Computed values

Ti2GaN (P63/mmc), Ag substituting for Ga, 1 in 8
functional: GAM
DOS within ~0.4 eV of E_F: 0.459 states/eV per atom

Pt5Cu4 (P1)
functional: HSE03
DOS within ~0.4 eV of E_F: 0.580 states/eV per atom

BaMgAgGa (R3m), neutral Ag vacancy, 32-atom cell
functional: hybrid DFT (HSE06)
DOS within ~0.4 eV of E_F: 0.504 states/eV per atom

SrLaIr (P3m1)
functional: DFT (r2SCAN)
DOS within ~0.4 eV of E_F: 0.509 states/eV per atom